Simulation summary

Formula & Symmetry & Case & Theory & Remark & Result \\
\hline
Y2RuNi & P4/mmm & Ta substituting for Y, 1 in 16 & DFT-r2SCAN & - & density of states within about 0.4 eV of the Fermi level 0.489 states/eV per atom \\
YSi$_2$ (yttrium silicide) & No. 191 & tin-on-silicon substitution, 1 in every 16 substituted & DFT-PBEsol & - & density of states within about 0.4 eV of the Fermi level 0.508 states/eV per atom \\
Ag$_5$Se (silver selenide) & No. 189 & neutral silver vacancy defect (next to 9 Ag and 3 Se), supercell of 36 atoms & DFT-HSE06 & - & density of states within about 0.4 eV of the Fermi level 0.177 states/eV per atom \\
Cr2Mn3Al & P4/mmm & - & DFT-r2SCAN & - & density of states within about 0.4 eV of the Fermi level 0.642 states/eV per atom \\
TiPtTe$_4$ (titanium platinum telluride) & No. 164 & neutral titanium vacancy defect, supercell of 24 atoms & r2SCAN+SOC & - & density of states within about 0.4 eV of the Fermi level 0.387 states/eV per atom \\
TiPtNiZn intermetallic & No. 119 & - & AM05 & doubtful: the average over energy may be far from the value at the Fermi level itself, and can even change the other way & density of states within about 0.4 eV of the Fermi level 0.689 states/eV per atom \\
NbWO4 & I41md & neutral W vacancy, 36-atom cell & DFT-PBEsol & - & density of states within about 0.4 eV of the Fermi level 0.316 states/eV per atom \\
Nb2Rh3Ni3 & Pmmm & neutral Rh-on-Ni antisite (next to 4 Nb, 4 Ni and 4 Rh), 32-atom cell & DFT-HSE06 & - & density of states within about 0.4 eV of the Fermi level 0.442 states/eV per atom \\
La2Ag3Cu2 & C2/m & Pb substituting for Ag (11-fold site), 1 in 12 & rVV10 & - & density of states within about 0.4 eV of the Fermi level 0.615 states/eV per atom \\
TiNbWAl$_9$ intermetallic & No. 8 & tantalum-on-niobium substitution, 1 in every 5 substituted & OFR2 & - & density of states within about 0.4 eV of the Fermi level 0.255 states/eV per atom \\
SrAg$_2$Al$_5$ intermetallic & No. 71 & - & BEEF-vdW & - & density of states within about 0.4 eV of the Fermi level 0.301 states/eV per atom \\
ZrNi$_3$Ge$_2$ (zirconium nickel germanide) & No. 194 & neutral zirconium-on-nickel antisite (7-fold site), supercell of 36 atoms & DFT-r2SCAN & - & density of states within about 0.4 eV of the Fermi level 0.547 states/eV per atom \\
CuMnBr$_6$ (copper manganese bromide) & No. 12 & neutral bromine vacancy defect (site 2 of 2), supercell of 24 atoms & GAM & - & density of states within about 0.4 eV of the Fermi level 0.724 states/eV per atom; spin polarisation near the Fermi level 41.54 %; net spin moment of the cell 7.046 μB; largest spin moment on one atom 3.890 μB \\
Ti$_2$V$_2$AlN$_3$ (titanium vanadium aluminum nitride) & No. 194 & - & DFT-HSE06 & - & density of states within about 0.4 eV of the Fermi level 0.381 states/eV per atom; shear modulus (Hill average) 154.7 GPa; Young's modulus (Hill average) 382.6 GPa; elastic constant C11 479.6 GPa; elastic constant C12 136.2 GPa; elastic constant C13 127.7 GPa \\
Y$_8$CuTe$_4$Se$_3$ & No. 166 & bromine-on-selenium substitution, 1 in every 6 substituted & MS0 & - & density of states within about 0.4 eV of the Fermi level 0.459 states/eV per atom \\
Cu$_2$GeSe$_3$ & No. 157 & neutral selenium vacancy defect (next to 2 Cu and 2 Ge), supercell of 36 atoms & DFT-HSE06 & - & density of states within about 0.4 eV of the Fermi level 0.197 states/eV per atom \\
Ta2Mo2C3 & P-1 & - & r2SCAN+SOC & - & density of states within about 0.4 eV of the Fermi level 0.386 states/eV per atom \\
BaFe$_2$C$_2$ (barium iron carbide) & No. 139 & - & SOGGA11 & - & density of states within about 0.4 eV of the Fermi level 0.762 states/eV per atom \\
Pd$_2$AuSe$_3$ (palladium gold selenide) & No. 164 & neutral palladium interstitial, supercell of 36 atoms & optB88-vdW & - & density of states within about 0.4 eV of the Fermi level 0.365 states/eV per atom \\
Mg$_7$TiH$_{16}$ (magnesium titanium hydride) & No. 225 & neutral magnesium vacancy defect (site 2 of 2), supercell of 24 atoms & DFT-HSE06 & - & density of states within about 0.4 eV of the Fermi level 0.056 states/eV per atom; net spin moment of the cell 0.872 μB; largest spin moment on one atom 0.585 μB \\
fcc Ir & Fm-3m & - & DFT-HSE06 & - & density of states within about 0.4 eV of the Fermi level 0.688 states/eV per atom \\
YRhAu$_2$ intermetallic & No. 123 & neutral gold vacancy defect, supercell of 32 atoms & r2SCAN+SOC & - & density of states within about 0.4 eV of the Fermi level 0.169 states/eV per atom \\
TiCoNiAl intermetallic & No. 216 & platinum-on-cobalt substitution, 1 in every 8 substituted & DFT-PBEsol & - & density of states within about 0.4 eV of the Fermi level 0.870 states/eV per atom; net spin moment of the cell 0.002 μB; largest spin moment on one atom 0.001 μB \\
TiRh$_5$As (titanium rhodium arsenide) & No. 123 & - & TM & - & density of states within about 0.4 eV of the Fermi level 0.787 states/eV per atom \\
TaNbC$_2$ (tantalum niobium carbide) & No. 10 & neutral carbon vacancy defect (site 3 of 4), supercell of 24 atoms & DFT-r2SCAN & - & density of states within about 0.4 eV of the Fermi level 0.335 states/eV per atom \\
Mo3VS6Se2 & P-6m2 & Cl substituting for S (site 2 of 3), 1 in 18 & optPBE-vdW & - & density of states within about 0.4 eV of the Fermi level 0.358 states/eV per atom; spin polarisation near the Fermi level -9.85 %; net spin moment of the cell 2.582 μB; largest spin moment on one atom 0.862 μB \\
IrCu$_2$Al$_9$ intermetallic & No. 123 & neutral iridium vacancy defect, supercell of 48 atoms & DFT-r2SCAN & - & density of states within about 0.4 eV of the Fermi level 0.335 states/eV per atom \\
Ta$_3$NbC$_4$ (tantalum niobium carbide) & No. 166 & titanium-on-tantalum substitution (site 3 of 3), 16.7% Ti substitution & DFT-HSE06 & - & density of states within about 0.4 eV of the Fermi level 0.254 states/eV per atom \\
FeNi3P2 & C2/c & neutral Ni vacancy (6-fold site), 24-atom cell & SG4 & - & density of states within about 0.4 eV of the Fermi level 0.518 states/eV per atom \\
CoPdAu$_2$In intermetallic & No. 156 & - & DFT-r2SCAN & - & density of states within about 0.4 eV of the Fermi level 0.464 states/eV per atom; largest spin moment on one atom 2.144 μB \\
Hf$_3$Si$_2$ (hafnium silicide) & No. 127 & germanium-on-silicon substitution, 1 in every 12 substituted & DFT-r2SCAN & - & density of states within about 0.4 eV of the Fermi level 0.616 states/eV per atom \\
NbW intermetallic & No. 129 & - & DFT-PBEsol & - & density of states within about 0.4 eV of the Fermi level 0.642 states/eV per atom \\